Calculated properties

## carbon disulfide [R-3c, no. 167], pressurized to 1 GPa
r2SCAN+D3(BJ) results
onset of the high-absorption region (α ≥ 10/μm): 3.217 eV
reflectance at 589 nm: 18.90 %
589 nm refractive index: 2.538
k at 589 nm: 0.000
193 nm refractive index: 1.290
k at 193 nm: 0.082

## potassium hexafluorotantalate [R-3m, no. 166]
DD-r2SCANH results
onset of the high-absorption region (α ≥ 10/μm): 12.64 eV
reflectance at 589 nm: 2.366 %
589 nm refractive index: 1.363
k at 589 nm: 0.000
193 nm refractive index: 1.405
k at 193 nm: 0.000

## CdSnZn2Te4 [I-4]
r2SCAN results
onset of the high-absorption region (α ≥ 10/μm): 1.623 eV
reflectance at 589 nm: 27.91 %
589 nm refractive index: 2.936
k at 589 nm: 0.894
193 nm refractive index: 1.302
k at 193 nm: 2.054

## ScLaOTe₂ [P4/nmm, no. 129]
TASK results
onset of the high-absorption region (α ≥ 10/μm): 2.118 eV
reflectance at 589 nm: 29.15 %
589 nm refractive index: 3.279
k at 589 nm: 0.449
193 nm refractive index: 1.873
k at 193 nm: 1.323

## PtZr₂S₆ [P-31m, no. 162]
HSE06+D3 results
onset of the high-absorption region (α ≥ 10/μm): 2.329 eV
reflectance at 589 nm: 31.66 %
589 nm refractive index: 3.573
k at 589 nm: 0.019
193 nm refractive index: 2.021
k at 193 nm: 1.749

## KCsSeF₆ [P312, no. 149]
PBEsol results
onset of the high-absorption region (α ≥ 10/μm): 4.577 eV
reflectance at 589 nm: 5.780 %
589 nm refractive index: 1.633
k at 589 nm: 0.000
193 nm refractive index: 1.861
k at 193 nm: 0.041

## B₄BiAsSb₂ [Amm2, no. 38], (001)-plane biaxial strain: -0.8%
GW (G0W0@HSE06) results
onset of the high-absorption region (α ≥ 10/μm): 3.210 eV
reflectance at 589 nm: 30.89 %
589 nm refractive index: 3.502
k at 589 nm: 0.044
193 nm refractive index: 2.259
k at 193 nm: 3.298

## potassium hexabromostannate [I4/m, no. 87]
HSEsol results
onset of the high-absorption region (α ≥ 10/μm): 3.516 eV
reflectance at 589 nm: 9.889 %
589 nm refractive index: 1.917
k at 589 nm: 0.000
193 nm refractive index: 2.466
k at 193 nm: 0.917

## Mg3ZnGe8O20 [Pm]
r2SCAN results
onset of the high-absorption region (α ≥ 10/μm): 4.927 eV
reflectance at 589 nm: 9.993 %
589 nm refractive index: 1.925
k at 589 nm: 0.000
193 nm refractive index: 2.067
k at 193 nm: 0.434

## Cu2SiSe3 [Cc]
PBEsol results
remark: doubtful: it relaxed to a cell whose proportions differ from the given one's by over 8%
onset of the high-absorption region (α ≥ 10/μm): 1.229 eV
reflectance at 589 nm: 34.50 %
589 nm refractive index: 3.521
k at 589 nm: 1.030
193 nm refractive index: 2.091
k at 193 nm: 2.115

## In₃Sc₄N₇ [I4/mmm, no. 139], pressurized to 6 GPa
r2SCAN results
onset of the high-absorption region (α ≥ 10/μm): 3.054 eV
reflectance at 589 nm: 27.21 %
589 nm refractive index: 3.161
k at 589 nm: 0.238
193 nm refractive index: 2.314
k at 193 nm: 1.665

## Zr₂N₂Te [Immm, no. 71], (001)-plane biaxial strain: +3%
r2SCANh results
onset of the high-absorption region (α ≥ 10/μm): 2.851 eV
reflectance at 589 nm: 28.03 %
589 nm refractive index: 3.249
k at 589 nm: 0.051
193 nm refractive index: 2.006
k at 193 nm: 1.477

## ScGeNO₂ [Imma, no. 74]
PBEsol0 results
onset of the high-absorption region (α ≥ 10/μm): 4.658 eV
reflectance at 589 nm: 16.00 %
589 nm refractive index: 2.333
k at 589 nm: 0.000
193 nm refractive index: 2.934
k at 193 nm: 1.120

## SnK₂Cl₄I₂ [I4/mmm, no. 139]
evGW0@r2SCAN results
onset of the high-absorption region (α ≥ 10/μm): 5.196 eV
reflectance at 589 nm: 7.338 %
589 nm refractive index: 1.743
k at 589 nm: 0.000
193 nm refractive index: 1.818
k at 193 nm: 0.103

## BiMgRbCl₆ [P312, no. 149], pressurized to 4.5 GPa
AK13 results
onset of the high-absorption region (α ≥ 10/μm): 4.999 eV
reflectance at 589 nm: 8.349 %
589 nm refractive index: 1.813
k at 589 nm: 0.000
193 nm refractive index: 2.123
k at 193 nm: 1.457

## InCs₃F₆ [I4/mmm, no. 139], at the lattice parameters of Cs₃TlF₆
r2SCAN results
onset of the high-absorption region (α ≥ 10/μm): 6.964 eV
reflectance at 589 nm: 3.874 %
589 nm refractive index: 1.490
k at 589 nm: 0.000
193 nm refractive index: 1.718
k at 193 nm: 0.078

## Pb₂Lu₂O₇ [Fd-3m, no. 227]
PBEsol results
onset of the high-absorption region (α ≥ 10/μm): 2.438 eV
reflectance at 589 nm: 21.85 %
589 nm refractive index: 2.715
k at 589 nm: 0.308
193 nm refractive index: 2.306
k at 193 nm: 1.402

## Ir8Te5S7 [P1], -1.2% biaxial strain in the (001) plane
HSE06 results
onset of the high-absorption region (α ≥ 10/μm): 1.396 eV
reflectance at 589 nm: 46.86 %
589 nm refractive index: 4.846
k at 589 nm: 1.518
193 nm refractive index: 2.058
k at 193 nm: 2.194

## indium monotelluride-I, uniaxially strained by +0.8% along [001]
r2SCAN results
onset of the high-absorption region (α ≥ 10/μm): 1.884 eV
reflectance at 589 nm: 42.21 %
589 nm refractive index: 4.584
k at 589 nm: 0.738
193 nm refractive index: 1.043
k at 193 nm: 2.161

## U₂RbKO₆ [Fm-3m, no. 225]
sX-LDA results
remark: doubtful: the result may have an error that comes from the set-up or the analysis
onset of the high-absorption region (α ≥ 10/μm): 6.254 eV
reflectance at 589 nm: 11.09 %
589 nm refractive index: 1.998
k at 589 nm: 0.000
193 nm refractive index: 2.820
k at 193 nm: 0.395

## magnesium telluride [F-43m, no. 216]
PBEsol results
onset of the high-absorption region (α ≥ 10/μm): 3.429 eV
reflectance at 589 nm: 21.64 %
589 nm refractive index: 2.740
k at 589 nm: 0.000
193 nm refractive index: 1.393
k at 193 nm: 2.486

## V₂HgZnO₇ [C2, no. 5], 33% unlike-species pairs, C2 ordering
r2SCAN results
onset of the high-absorption region (α ≥ 10/μm): 2.900 eV
reflectance at 589 nm: 19.03 %
589 nm refractive index: 2.547
k at 589 nm: 0.000
193 nm refractive index: 1.913
k at 193 nm: 1.372

## AgCaSb [Pnma, no. 62], (001) in-plane biaxial strain of +1.5%, no out-of-plane cell relaxation
MVS results
onset of the high-absorption region (α ≥ 10/μm): 1.959 eV
reflectance at 589 nm: 42.15 %
589 nm refractive index: 4.537
k at 589 nm: 0.843
193 nm refractive index: 1.361
k at 193 nm: 1.667

## PbLa₂BaO₆ [R-3, no. 148]
HSE06 results
onset of the high-absorption region (α ≥ 10/μm): 4.592 eV
reflectance at 589 nm: 10.87 %
589 nm refractive index: 1.984
k at 589 nm: 0.000
193 nm refractive index: 2.469
k at 193 nm: 0.338